First-principles data

Crystal & System & Functional & Remark & O 1s binding energy shift in the initial-state approximation, relative to the O mean in the pristine film [eV] & Initial-state O 1s core-level binding energy shift relative to the same atom in the defect-free structure [eV] \\
\hline
amorphous InGaZnO4 (cooled at 3 K/ps) & O atom (bonded to 2 In and 1 Ga; to 2 In, 1 Ga and 1 Zn without the defect; 2.88 Å from the defect) at an O vacancy holding two H (charge +2; as one H on metal and a hydroxyl; the missing O was bonded to 2 In and 1 Ga; nearest metals Ga at 1.9 Å, In at 2.0 Å, In at 2.3 Å, Ga at 3.3 Å and Zn at 3.6 Å) & DFT-r2SCAN & not checked against measurements; a learned potential made the glass; without the cell's charged background, about 0.2 eV higher per unit of positive charge; with the core hole its sign may differ & 0.37 & 0.19 \\